{"compound": "KCd2F5", "space_group": "Immm, no. 71", "system": "Br substitutional on F (3-fold site), 1 in 20", "method": "SevenNet-0+D3(BJ) (machine-learned potential)", "substitutional energy [eV]": 2.29}
{"compound": "hexagonal lithium peroxide", "system": "Ti substitutional on Li (site 2 of 2), 1 in 16", "method": "DFT (PBEsol)", "remark": "doubtful", "substitutional energy [eV]": -5.02}
{"compound": "silver arsenate", "space_group": "R3c, no. 161", "system": "S substitutional on O (1-fold site), 1 in 16", "method": "MACE-MPA-0 (machine-learned potential)", "substitutional energy [eV]": 1.17}
{"compound": "Ti5Al2C3 MAX phase", "system": "Mg substitutional on Al, 1 in 8", "method": "HSE06 hybrid DFT", "substitutional energy [eV]": 1.26}
{"compound": "Ta2RuCo5", "space_group": "Cmmm, no. 65", "system": "Ag substitutional on Ru, 1 in 4", "method": "PET-OMat-S (machine-learned potential)", "substitutional energy [eV]": 1.17}
{"compound": "Sc5RhAg4", "space_group": "P4/mmm, no. 123", "system": "Hf substitutional on Sc (next to 8 Ag), 1 in 20", "method": "MACE-MPA-0 (machine-learned potential)", "substitutional energy [eV]": 0.79}
{"compound": "LiIrBi2O6", "space_group": "R3, no. 146", "system": "Sb substitutional on Bi (site 2 of 2), 1 in 6", "method": "DFT (PBEsol)", "substitutional energy [eV]": 0.13}
{"compound": "Ti2CN", "space_group": "P-1, no. 2", "system": "P substitutional on C (site 1 of 2), 1 in 6", "method": "r2SCAN+D3(BJ)", "substitutional energy [eV]": 1.99}
{"compound": "CaF2-type nickel disilicide", "system": "Mg substitutional on Si, 1 in 32", "method": "DFT (PBEsol)", "remark": "doubtful", "substitutional energy [eV]": -0.23}
{"compound": "Ca6MgGa", "space_group": "C2/m, no. 12", "system": "Al substitutional on Ga, 1 in 4", "method": "HSE06 hybrid DFT", "substitutional energy [eV]": 0.42}
{"compound": "rutile iridium oxide", "system": "Pd substitutional on Ir, 1 in 8", "method": "rMS-RPBEl", "remark": "doubtful: it includes the strain energy of another functional's geometry", "substitutional energy [eV]": 0.76}
{"compound": "CdAl4As4S", "space_group": "R3m, no. 160", "system": "Zn substitutional on Al (site 3 of 4), 1 in 16", "method": "r2SCAN meta-GGA", "substitutional energy [eV]": 1.53}
{"compound": "Pt12PdIn3", "space_group": "P4/mmm, no. 123", "system": "Ge substitutional on In (site 1 of 2), 1 in 6", "method": "r2SCAN meta-GGA", "substitutional energy [eV]": 0.90}
{"compound": "Ca3Ag8", "space_group": "Im-3m, no. 229", "system": "In substitutional on Ag (6-fold site), 1 in 32", "method": "PET-MAD-S 1.6 (machine-learned potential)", "substitutional energy [eV]": -0.26}
{"compound": "B2 nickel monoaluminide", "space_group": "Pm-3m, no. 221", "system": "Pt substitutional on Al, 1 in 16", "method": "MACE-MPA-0 (machine-learned potential)", "substitutional energy [eV]": 0.41}
{"compound": "BiInSb6Te12", "space_group": "P1, no. 1", "system": "Sn substitutional on Sb (site 4 of 6), 1 in 12", "method": "rVV10", "substitutional energy [eV]": -0.19}
{"compound": "Y5Hf3As8", "space_group": "R-3m, no. 166", "system": "Sb substitutional on As (next to 3 Hf and 3 Y), 1 in 16", "method": "r2SCAN meta-GGA", "substitutional energy [eV]": 1.23}
{"compound": "triclinic bismuth niobate", "system": "Mo substitutional on Bi (6-fold site), 1 in 4", "method": "HSE06 hybrid DFT", "substitutional energy [eV]": -0.31}
{"compound": "CaCuO2", "space_group": "P4/mmm", "system": "Rh substituting for Cu, 1 in 8", "method": "MACE-MPA-0 (machine-learned potential)", "substitutional energy [eV]": 0.99}
{"compound": "SrYGa4", "space_group": "I-4m2, no. 119", "system": "La substitutional on Sr, 1 in 5", "method": "PET-MAD-S 1.6 (machine-learned potential)", "substitutional energy [eV]": -0.83}
{"compound": "TiMoAlN", "space_group": "P6_3mc, no. 186", "system": "vanadium substitutional on Mo, 1 in 8", "method": "PET-OMAD-S (machine-learned potential)", "substitutional energy [eV]": -1.03}
{"compound": "La2PtCu3", "space_group": "Fmmm, no. 69", "system": "Au substitutional on Pt, 1 in 6", "method": "HSE06 hybrid DFT", "substitutional energy [eV]": 0.82}
{"compound": "InGa5Sb6", "space_group": "P2, no. 3", "system": "Sn substitutional on Ga (site 2 of 3), 1 in 10", "method": "r2SCAN+D3(BJ)", "remark": "doubtful", "substitutional energy [eV]": 0.98}
{"compound": "Sc2ZrN3", "space_group": "P-3m1", "system": "Ti substituting for Zr, 1 in 4", "method": "r2SCAN meta-GGA", "substitutional energy [eV]": 0.34}
{"compound": "K2N2F", "space_group": "P-1", "system": "Si substituting for N, 1 in 14", "method": "DFT (PBEsol)", "substitutional energy [eV]": 1.44}
{"compound": "zirconium triselenide", "space_group": "P2_1/m, no. 11", "system": "W substitutional on Zr, 1 in 12", "method": "SevenNet-l3i5 (machine-learned potential)", "remark": "doubtful: it includes the strain energy of another functional's geometry", "substitutional energy [eV]": 4.23}
{"compound": "PdNiZn5", "space_group": "P4/mmm, no. 123", "system": "Fe substitutional on Ni, 1 in 4", "method": "r2SCAN meta-GGA", "remark": "doubtful", "substitutional energy [eV]": 1.13}
{"compound": "Ni3Si", "space_group": "Pm-3m", "system": "Pb substituting for Si, 1 in 8", "method": "r2SCAN meta-GGA", "substitutional energy [eV]": 3.07}
{"compound": "Pt5Se6Te4", "space_group": "P-1", "system": "P substituting for Se (site 2 of 3), 1 in 12", "method": "rev-vdW-DF2", "remark": "doubtful: it includes the strain energy of another functional's geometry", "substitutional energy [eV]": 0.27}
{"compound": "γ-Nb4N3", "system": "Cl substitutional on N (site 1 of 2), 1 in 15", "method": "HSE06 hybrid DFT", "substitutional energy [eV]": 4.21}
{"compound": "Cu3SbTe4", "space_group": "I-42m", "system": "Ag substituting for Cu (site 2 of 2), 1 in 12", "method": "HSE06 hybrid DFT", "remark": "doubtful: it includes the strain energy of another functional's geometry", "substitutional energy [eV]": 0.28}
{"compound": "keatite (silica)", "system": "Al substitutional on Si (site 1 of 2), 1 in 12", "method": "r2SCAN meta-GGA", "substitutional energy [eV]": 2.61}